GeZrSi2O8 [I-4m2] by HSE06@PBE -> calculated band-gap energy 2.81 eV
Ba3O9Ti2Zr [#164] by rigid-ion Morse (force field) -> incompressibility 166 GPa
Ge3Ni8Si [#44], 6 GPa by RPBE -> density of electronic states g(E) within roughly 0.4 eV on either side of the Fermi level 0.521 states/eV per atom
Nb3Sn2V3 [#155] by WC -> calculated band-gap energy 0.00 eV